DFT results

compound & symmetry & theory & remark & result \\
\hline
TlSmP2Se6 & P21 & r²SCAN and r²SCAN+rVV10 & signs depend on the cell's orientation & EO coefficient r22 -4.01 pm/V; EO coefficient r61 -0.89 pm/V; EO coefficient r12 -0.48 pm/V; EO coefficient r63 0.37 pm/V; EO coefficient r43 -0.27 pm/V; EO coefficient r41 0.21 pm/V \\
CdS & R3m & r²SCAN and r²SCAN+rVV10 & signs depend on the cell's orientation & EO coefficient r33 -3.22 pm/V; EO coefficient r13 1.67 pm/V; EO coefficient r51 1.62 pm/V; EO coefficient r22 -0.86 pm/V \\
InSbSe3 & Cmc21 & r²SCAN and r²SCAN+rVV10 & signs depend on the cell's orientation & EO coefficient r33 -11.4 pm/V; EO coefficient r51 10.3 pm/V; EO coefficient r13 7.79 pm/V; EO coefficient r23 -1.90 pm/V; EO coefficient r42 -1.13 pm/V \\
CdAl4As4Se & R3m & DFT (r2SCAN) & signs depend on the cell's orientation & EO coefficient r33 -1.72 pm/V; EO coefficient r22 1.14 pm/V; EO coefficient r51 0.99 pm/V; EO coefficient r13 0.85 pm/V \\
TeSe & P1 & r²SCAN and r²SCAN+rVV10 & signs depend on the cell's orientation & EO coefficient r53 -2.28 pm/V; EO coefficient r13 2.04 pm/V; EO coefficient r31 -2.04 pm/V; EO coefficient r43 1.97 pm/V; EO coefficient r61 1.58 pm/V; EO coefficient r12 1.32 pm/V \\
K4Al3Si3O12Cl & P-43n & DFT (r2SCAN) & signs depend on the cell's orientation & EO coefficient r41 0.53 pm/V \\
Ag2CuPO4 & P1 & DFT (r2SCAN) & signs depend on the cell's orientation & EO coefficient r41 0.57 pm/V; EO coefficient r53 0.42 pm/V; EO coefficient r23 -0.33 pm/V; EO coefficient r31 0.31 pm/V; EO coefficient r52 -0.13 pm/V; EO coefficient r42 -0.01 pm/V \\
Sr2CaP4 & Fdd2 & r²SCAN and r²SCAN+rVV10 & signs depend on the cell's orientation & EO coefficient r51 1.72 pm/V; EO coefficient r13 1.21 pm/V; EO coefficient r23 -0.97 pm/V; EO coefficient r42 0.92 pm/V; EO coefficient r33 0.60 pm/V \\
AuGaS2 & Cc & DFT (r2SCAN) & signs depend on the cell's orientation & EO coefficient r13 2.59 pm/V; EO coefficient r23 -2.21 pm/V; EO coefficient r42 -2.03 pm/V; EO coefficient r51 1.80 pm/V; EO coefficient r21 -1.39 pm/V; EO coefficient r53 -0.70 pm/V \\
ZnInGaTe2Se2 & C2 & r²SCAN and r²SCAN+rVV10 & signs depend on the cell's orientation & EO coefficient r63 -0.03 pm/V; EO coefficient r52 0.00 pm/V \\
Sn(PF6)F & P1 & r²SCAN and r²SCAN+rVV10 & signs depend on the cell's orientation & EO coefficient r11 -6.04 pm/V; EO coefficient r31 3.87 pm/V; EO coefficient r13 1.10 pm/V; EO coefficient r53 0.89 pm/V; EO coefficient r51 0.88 pm/V; EO coefficient r33 -0.83 pm/V \\
Ag2WS4 & P-42m & r²SCAN and r²SCAN+rVV10 & signs depend on the cell's orientation & EO coefficient r41 -0.69 pm/V; EO coefficient r63 -0.30 pm/V \\
Zn2P2S7 & C2 & DFT (r2SCAN) & signs depend on the cell's orientation & EO coefficient r41 -1.14 pm/V; EO coefficient r52 -0.65 pm/V \\
BeSiAsP & Cc & DFT (r2SCAN) & signs depend on the cell's orientation & EO coefficient r21 0.13 pm/V; EO coefficient r31 0.13 pm/V; EO coefficient r62 0.13 pm/V; EO coefficient r33 -0.02 pm/V \\
In4Sn3O12 & P1 & DFT (r2SCAN) & signs depend on the cell's orientation & EO coefficient r11 0.42 pm/V; EO coefficient r21 0.24 pm/V; EO coefficient r42 -0.24 pm/V; EO coefficient r12 0.22 pm/V; EO coefficient r61 -0.22 pm/V; EO coefficient r62 0.18 pm/V \\
InAlP2Se8 & P222 & r²SCAN and r²SCAN+rVV10 & signs depend on the cell's orientation & EO coefficient r41 -3.91 pm/V; EO coefficient r52 -2.33 pm/V; EO coefficient r63 -1.86 pm/V \\